Calculated properties

Compound; Symmetry; System; Functional; Remark; Result
BaYAg4; F-43m; on the lattice of BaYPt4; GGA-PBEsol; -; density of states within about 0.2 eV of the Fermi level 0.800 states/eV per atom
Fe₂Mn; P3̄m1; -; HISS; -; "density of states within about 0.2 eV of the Fermi level 0.376 states/eV per atom; spin polarisation near the Fermi level -56.99 %; largest spin moment on one atom 3.714 μB"
Co₈Ru; I4/mmm; on the lattice of RuIr8; r2SCAN meta-GGA; -; "density of states within about 0.2 eV of the Fermi level 0.859 states/eV per atom; spin polarisation near the Fermi level -64.56 %; largest spin moment on one atom 2.098 μB"
Au4CuIn4; I-42m; -; r2SCAN meta-GGA; doubtful: this method may have relaxed the cell to another structure than the given one; density of states within about 0.2 eV of the Fermi level 0.305 states/eV per atom
Mo₂Si₄TaTi; Pmm2; -2.4% biaxial strain in the (100) plane; GGA-PBEsol; doubtful; "density of states within about 0.2 eV of the Fermi level 0.445 states/eV per atom; energy relative to the unstrained cell 15.50 meV/atom"
O₅RuW; Amm2; +1.5% biaxial strain in the (100) plane; LAK; -; density of states within about 0.2 eV of the Fermi level 0.227 states/eV per atom
ordered Ta₁.₅Nb₀.₅WRu; Pmm2; -; GGA-PBEsol; -; density of states within about 0.2 eV of the Fermi level 0.463 states/eV per atom
B8 aluminum phosphide; -; -2.25% biaxial strain in the (11-20) plane, other dimensions held; DFT-LDA; -; density of states within about 0.2 eV of the Fermi level 0.144 states/eV per atom